Simulation summary

r2SCAN+rVV10 gives the (1 0 1) La5Cu4Zn surface (space group P4/mmm) (7.1 Å thick) a calculated energy band gap of 0.00 eV.
HISS gives the (11-20) In4NP3 surface (space group P3m1) (10.0 Å thick) a calculated energy band gap of 1.56 eV.
r²SCAN predicts that a (010)-oriented film of VRh5 (around 11 Å in thickness) has a calculated energy band gap of 0.00 eV.
r²SCAN gives the (0 1 0) ordered K0.5Na0.5C surface (space group Pnma) (13.6 Å thick) a calculated energy band gap of 4.11 eV.
HISS+SOC predicts that HfNb2Si2 (space group P4/mbm) has a calculated energy band gap of 0.00 eV.
PBEsol+DMFT predicts that the (110) surface of Mn2CoAl (space group P4mm) (6.0 Å film) has a calculated energy band gap of 0.00 eV.
HSE gives a (001)-oriented film of Fe4Co3 (t_film ≈ 10 Å, surface ∥ parent {100}_cubic) a calculated energy band gap of 0.00 eV.
HSE predicts that Ba3Y2O6 (space group I4/mmm) has a calculated energy band gap of 4.01 eV.
rev-vdW-DF2 gives a nanosheet of MnCoS2 (space group P-4m2) (3L) a calculated energy band gap of 0.00 eV.
HSE predicts that the (1 0 0) Pd3Au2AgSn6 surface (space group C2/m) (13.2 Å thick) has a calculated energy band gap of 0.00 eV.
HSE gives a (001) film of MnNi2 (about 11 Å thick ({100} on the underlying cubic axes)) a calculated energy band gap of 0.00 eV.
GGA-PBEsol gives the (001) surface of CoPd2Ni5 (space group Immm) (7.5 Å film) a calculated energy band gap of 0.00 eV.
r²SCAN predicts that Y2LuSc3Pd6 (space group Immm) has a calculated energy band gap of 0.00 eV.
GGA-PBEsol predicts that SrAuZn2Sn (space group I4mm) has a calculated energy band gap of 0.00 eV.
GGA-PBEsol gives MgLaRu (space group P-62m) a calculated energy band gap of 0.00 eV.
MS-B86bl gives a nanosheet of PdGeSe4 (space group P2/m) (thickness 1 layer) a calculated energy band gap of 0.60 eV.
HISS predicts that the (1 0 0) ZrCuGa surface (space group Pnma) (9.7 Å thick) has a calculated energy band gap of 0.00 eV.
optB86b-vdW gives MgLaIrSi2 (space group I-4m2) a calculated energy band gap of 0.00 eV.
HISS gives the (1 1 0) SrAg2Te2 surface (space group C2/c) (9.7 Å thick) a calculated energy band gap of 2.07 eV.
HSE predicts that the (1 1 0) MgHfZrZn surface (space group P4mm) (10.9 Å thick) has a calculated energy band gap of 0.00 eV.
r2SCAN+D3(BJ)-ATM gives the (11-20) IrO3 surface (space group R-3c) (9.6 Å thick) a calculated energy band gap of 0.00 eV.
HSE gives the (11-20) surface of Y3AuZn2 (space group P-3m1) (5.0 Å film) a calculated energy band gap of 0.00 eV.
HSE predicts that the (1 0 0) Ga2Al3PAs4 surface (space group Imm2) (8.0 Å thick) has a calculated energy band gap of 1.76 eV.
HISS+SOC gives the (1 0 0) Fr2VOF5 surface (space group I4mm) (12.7 Å thick) a calculated energy band gap of 5.51 eV.
GGA-PBEsol gives VCo2 (space group C2/m) a calculated energy band gap of 0.00 eV.
HSE gives LaMoN3 (space group P2_1/m) a calculated energy band gap of 2.37 eV.
GGA-PBEsol gives the (1 1 0) Ir5Rh4Co surface (space group P4/mmm) (7.6 Å thick) a calculated energy band gap of 0.00 eV.
HSE predicts that the (110) surface of Mg2Y3In (space group P4/mmm) (10.6 Å film) has a calculated energy band gap of 0.00 eV.
HSE predicts that a (100)-oriented film of SrPd2InSn (approximately 9 Å thick, indexed in the ordered unit cell, with Ge on the outermost Sn sites) has a calculated energy band gap of 0.00 eV.
HSE06@PBE gives the (010) surface of Al2GaPAs2 (space group Imm2) (5.9 Å film) a calculated energy band gap of 1.17 eV.
GGA-PBEsol gives the (0 0 1) NaMoF6 surface (space group Fm-3m) (12.6 Å thick) a calculated energy band gap of 0.00 eV.
HSE gives the (1 1 0) Ti3Ni5 surface (space group P4/mmm) (8.7 Å thick) a calculated energy band gap of 0.00 eV.